Task: estimate the r2SCAN+rVV10 result for LaPuO$_2$Br$_2$ (space group P4mm).
Answer: mean Bader basin volume (La) 19.0 Å³, mean Bader basin volume (Pu) 19.2 Å³, mean Bader basin volume (O) 12.4 Å³ and mean Bader basin volume (Br) 30.6 Å³

Task: estimate the DFT-r2SCAN result for CaCuGa$_2$Al (space group I$\bar{4}$m2).
Answer: mean Bader basin volume (Ca) 14.0 Å³, mean Bader basin volume (Cu) 17.6 Å³, mean Bader basin volume (Ga) 24.6 Å³ and mean Bader basin volume (Al) 10.8 Å³

Q: What does DFT-r2SCAN give for Sc$_4$O$_4$Se$_3$ (space group Amm2)?
A: The mean Bader basin volume (Sc) is 9.4 Å³, the mean Bader basin volume (O) is 12.8 Å³ and the mean Bader basin volume (Se) is 26.4 Å³.

Task: estimate the DFT-r2SCAN result for Ho$_2$CdGe$_2$ (space group P4/mbm).
Answer: mean Bader basin volume (Ho) 17.4 Å³, mean Bader basin volume (Cd) 24.9 Å³ and mean Bader basin volume (Ge) 24.7 Å³

Task: estimate the DFT-r2SCAN result for YCuSbO (space group P4/nmm).
Answer: mean Bader basin volume (Y) 14.1 Å³, mean Bader basin volume (Cu) 14.5 Å³, mean Bader basin volume (Sb) 32.8 Å³ and mean Bader basin volume (O) 13.2 Å³

Task: estimate the r2SCAN+rVV10 result for CaBr$_4$ (space group P$\bar{1}$).
Answer: mean Bader basin volume (Ca) 14.0 Å³ and mean Bader basin volume (Br) 34.7 Å³

Task: estimate the DFT-r2SCAN result for TaNb$_4$V (space group P$\bar{3}$m1).
Answer: mean Bader basin volume (Ta) 19.5 Å³, mean Bader basin volume (Nb) 17.9 Å³ and mean Bader basin volume (V) 13.8 Å³

Q: What does DFT-r2SCAN give for GdOs$_2$Si$_2$ (space group I4/mmm)?
A: The mean Bader basin volume (Gd) is 16.3 Å³, the mean Bader basin volume (Os) is 21.6 Å³ and the mean Bader basin volume (Si) is 12.4 Å³.

Q: What does DFT-r2SCAN give for La$_6$NiIr$_2$ (space group P2$_1$/c)?
A: The mean Bader basin volume (La) is 29.6 Å³, the mean Bader basin volume (Ni) is 24.7 Å³ and the mean Bader basin volume (Ir) is 35.2 Å³.

Q: What does DFT-r2SCAN give for HfZr5In2 (space group Pbam)?
A: The mean Bader basin volume (Hf) is 21.4 Å³, the mean Bader basin volume (Zr) is 19.9 Å³ and the mean Bader basin volume (In) is 28.1 Å³.

Q: What does DFT-r2SCAN give for Y$_3$Pt$_2$AuZn$_3$ (space group P$\bar{6}$2m)?
A: The mean Bader basin volume (Y) is 15.0 Å³, the mean Bader basin volume (Pt) is 28.3 Å³, the mean Bader basin volume (Au) is 25.8 Å³ and the mean Bader basin volume (Zn) is 16.9 Å³.

Task: estimate the DFT-r2SCAN result for Ta2BS (space group P63/mmc).
Answer: mean Bader basin volume (Ta) 12.7 Å³, mean Bader basin volume (B) 12.1 Å³ and mean Bader basin volume (S) 18.7 Å³

Q: What does DFT-r2SCAN give for Ag$_6$SiO$_4$(SeO$_4$) (space group I4$_1$/amd)?
A: The mean Bader basin volume (Ag) is 18.0 Å³, the mean Bader basin volume (Si) is 2.8 Å³, the mean Bader basin volume (Se) is 8.0 Å³ and the mean Bader basin volume (O) is 13.1 Å³.

Q: What does DFT-r2SCAN give for Ba$_6$Au$_3$O (space group Cmc2$_1$)?
A: The mean Bader basin volume (Ba) is 36.1 Å³, the mean Bader basin volume (Au) is 52.9 Å³ and the mean Bader basin volume (O) is 19.9 Å³.

Q: What does DFT-r2SCAN give for LaAg$_2$Al$_{10}$ (space group Fmmm)?
A: The mean Bader basin volume (La) is 22.9 Å³, the mean Bader basin volume (Ag) is 22.1 Å³ and the mean Bader basin volume (Al) is 16.6 Å³.

Task: estimate the r2SCAN+U+rVV10 result for Ag$_2$PbMnBr$_8$ (space group P2/m).
Answer: mean Bader basin volume (Ag) 18.6 Å³, mean Bader basin volume (Pb) 23.1 Å³, mean Bader basin volume (Mn) 12.0 Å³ and mean Bader basin volume (Br) 33.7 Å³